K2CuRhCl6 in R-3, temperature: 600, doping: 20
functional: r2SCAN meta-GGA
two-signed Seebeck coefficient at 600 K: -125 μV K⁻¹